crystal  case  method  remark  ¹⁷O NMR quadrupolar coupling parameter C_Q [MHz]
a-InGaZnO₄ at a low density of 5.24 g/cm³  O atom (bonded to 3 In; 3.08 Å from the defect) at interstitial H (charge -1; as H on metal; nearest metals In at 1.8 Å, Zn at 2.0 Å, Zn at 2.4 Å, Zn at 2.5 Å and In at 3.2 Å)  LAK on r2SCAN geometries  such values missed their lab check; a learned potential made the glass; usually not the lowest form at this charge  4.75